With r2SCAN+rVV10//rev-vdW-DF2, we obtain for *MoO2Br2 → *MoO2Br + *Br on Mo(321) predosed with oxygen to 10.8 atoms nm⁻² (A = 1.11 nm²) (remark: the same calculation in rev-vdW-DF2 missed its lab check on clean surfaces' barriers; the layer rearranges into a higher form than its reference, and a lower one may exist) an ETS − EIS, with the adsorbed reactant as initial state of 0.63 eV and an ETS − E(gas-phase reactant) of -3.34 eV.
Calculations on splitting of an adsorbed CF species into atomic C and atomic F, both adsorbed on Rh(100) with optB88-vdW//rev-vdW-DF2 (remark: the same calculation in rev-vdW-DF2 missed its lab check) yield an ETS − EIS, with the adsorbed reactant as initial state of 0.96 eV.
With optB88-vdW//rev-vdW-DF2, we obtain for H elimination from adsorbed Ir(hfac)(CO)2, Ir(hfac)(CO)2* → Ir(CF3C(O)CC(CF3)O)(CO)2* + H*, on Ir(211) at an B precoverage of 2.2 nm⁻² (1.82 nm² cell, hfac: hexafluoroacetylacetonate) (remark: the same calculation in rev-vdW-DF2 missed its lab check on clean surfaces' barriers) an ETS − EIS, with the adsorbed reactant as initial state of 1.31 eV and an ETS − E(gas-phase reactant) of -2.10 eV.
Calculations on the reaction Ru(CH2CHCHCH2)(PhEt)* → Ru(CH2CHCCH2)(PhEt)* + H* on Ru(10-15) precovered with 5.9 O per nm² (1.69 nm² cell, PhEt: ethylbenzene) with r2SCAN+rVV10//rev-vdW-DF2 (remark: the same calculation in rev-vdW-DF2 missed its lab check on clean surfaces' barriers; the layer rearranges into a higher form than its reference, and a lower one may exist; the search may have missed a lower arrangement of the layer) yield an ETS − EIS, with the adsorbed reactant as initial state of 0.65 eV and an ETS − E(gas-phase reactant) of -2.67 eV.